the (11-20) A-type Y2O3 surface (No. 164) (5.5 Å thick) was studied in HSE06@PBE, where its computed lowest direct bandgap equals 3.747 eV. Experiment gives bulk Y2O3 (cubic, Ia-3) a band gap of 5.6 eV.